DFT results

monoclinic HfO<sub>2</sub>, (V<sub>O</sub>–Ti<sub>Hf</sub>) defect complex, charge -1, spin 1/2, on the O site with 3 Hf at a mean 2.08 Å, about C1 symmetry, nucleus: Hf with 6 O at 2.03 to 2.28 Å, 3.79 Å from the atom with the most spin by DD-PBE0 on HSE06 geometries (remark: hardly checked against measurements for such a metal; the isotropic part lacks core polarization) → ¹⁷⁷Hf isotropic hyperfine parameter a<sub>iso</sub> -74.5 MHz, dipolar ¹⁷⁷Hf hyperfine coupling constant T (A∥ = a<sub>iso</sub> + 2T) -3.29 MHz